Formula & Space group & Case & Method & Calculated bandgap energy [eV] \\
\hline
Zn2SrAs2 & P-3m1 & on the lattice of SrZn2P2 & PBEsol & 0.5 \\
InBAsSb & P3m1 & - & PBE+D3 & 0.0 \\